{"formula": "Si2O3Se", "sg": "Cm, monoclinic", "xc": "r²SCAN+rVV10", "cell volume per atom [Å3/atom]": 18.0}
{"formula": "Ni4ScThLa2", "sg": "Pm, monoclinic", "xc": "r2SCAN meta-GGA", "bulk modulus B [GPa]": 77}
{"formula": "Pt3SrO6", "sg": "Immm, orthorhombic", "case": "(1 3 0) surface", "xc": "r2SCAN meta-GGA", "remark": "perhaps lowered by a distortion", "surface energy γ [J/m2]": 0.97}
{"formula": "La4O4SeS2", "sg": "Amm2, orthorhombic", "xc": "r2SCAN meta-GGA", "computed band gap [eV]": 2.54}